Ru2NiGa [P4/mmm] was studied in DFT-r2SCAN, where its bulk modulus equals 252 GPa.
Within PET-MAD-S 1.6 (machine-learned potential), ordered Au2Sn0.5Si0.5Bi2 [No. 6] is found to have an average volume per atom of 25.8 Å³ per atom.
SnAuCu [No. 139] (under biaxial strain of +1% in the (001) plane) was studied in DFT-HSE06 (remark: without LO-TO splitting), where its ω_max(Γ) equals 171 cm-1.
Within PET-OMAD-S (machine-learned potential), MoRuNb2 [No. 47] (remark: without LO-TO splitting) is found to have an ω_max(Γ) of 256 cm-1.
Within DFT-HSE06, AlLa2Si2 [No. 71] (remark: doubtful: it includes the strain energy of another functional's geometry) is found to have an enthalpy of formation of -0.72 eV/atom.
Within RS-DDH, AuBS2 [No. 122] is found to have a calculated energy band gap of 2.24 eV.
AlMn2Si [No. 123] was studied in DFT-r2SCAN (remark: doubtful: the run may have ended in a false, metastable or unconverged electronic or spin state), where its elastic modulus C11 equals -88.01 GPa, its elastic modulus C12 equals -37.31 GPa, its elastic modulus C13 equals -45.56 GPa and its elastic modulus C33 equals 193.7 GPa.
NiPdZn2As2 [P-4m2] (-1.5% uniaxial strain along [100]) was studied in DFT-PBEsol, where its minimum optical phonon frequency ω_min at the Γ point (imaginary modes negative) equals 70.03 cm-1.
Within DFT-HSE06, MoNbSe2Te2 [No. 156] is found to have an electronic DOS in a window of about ±0.2 eV centered on the Fermi energy of 0.109 states/eV per atom, an electron spin polarization in an energy window around EF of -61.55 % and a max. atomic spin moment ms of 0.604 μB.
ZnRh3Ca2 [No. 166] was studied in DFT-PBEsol, where its average volume per atom equals 17.3 Å³ per atom.
InGa3Al2Sb6 [Cm] was studied in DFT-PBEsol, where its speed of sound (longitudinal, polycrystalline) equals 4.126 km s⁻¹, its vt (polycrystal) equals 2.333 km s⁻¹ and its Debye temperature from elastic constants equals 249.4 K.
Sr2SbSnP [No. 11] was studied in DFT-PBEsol (remark: doubtful), where its low-frequency dielectric constant equals 16.6.
ZnHgCdS3 [No. 8] was studied in PET-OMat-S (machine-learned potential), where its average volume per atom equals 24.2 Å³ per atom.
Within DSH, MgCdO2 [Pmmn] is found to have a calculated energy band gap of 3.21 eV.
Within r2SCAN+D3(BJ), ordered AlP0.5As0.25Sb0.25 [No. 160] (under 2 GPa) is found to have a calculated minimum direct band gap of 1.172 eV.
Within DFT-HSE06, TiSiC2 [P-4m2] (-1% uniaxial strain along [001]) is found to have a calculated energy band gap of 1.11 eV.